DFT results

Task: estimate the r²SCAN result for the Σ9 (552)/(-1-12)[1-10] asymmetric tilt grain boundary in fcc Al.
Answer: shortest Al–Al interatomic distance 2.57 Å

Task: estimate the r²SCAN result for the Σ35 (513)[11-2] symmetric tilt grain boundary in CsCl-type NiAl.
Answer: shortest Al–Al interatomic distance 2.62 Å, min. Al-Ni interatomic distance, d_min 2.27 Å and shortest Ni–Ni interatomic distance 2.38 Å

Q: What does r²SCAN give for ruthenium monoaluminide [No. 221] (under uniaxial strain perpendicular to (111), in-plane lattice parameters fixed) (remark: run without spin, though a magnetic state lies lower at the highest stress; past the first instability in r2SCAN)?
A: The shortest Al–Al bond length at peak stress among bonds present in the unstrained crystal is 3.31 Å and the largest separation of initially neighboring aluminum atoms at the highest stress reached is 3.31 Å.

Q: What does r²SCAN give for the Σ5 (210)[001] symmetric tilt grain boundary in CsCl-type IrAl?
A: The shortest Al–Al interatomic distance is 2.71 Å, the min. Al-Ir interatomic distance, d_min is 2.41 Å and the shortest Ir–Ir interatomic distance is 2.64 Å.